First-principles data

## HfO2 (Pca21), C on O's site next to Y on Hf's site, charge 0, spin 1/2, on the O site with 4 Hf at a mean 2.18 Å, about C1 symmetry, nucleus: Hf with 6 O at 2.03 to 2.23 Å and 1 C at 2.21 Å, 2.21 Å from the atom with the most spin
DD-PBE0 on HSE06 geometries results
remark: the electron may be partly the host's own; the isotropic part lacks core polarization
isotropic hyperfine coupling constant of ¹⁷⁷Hf: -10.4 MHz
¹⁷⁷Hf anisotropic hyperfine parameter b (A∥ = a + 2b): 0.59 MHz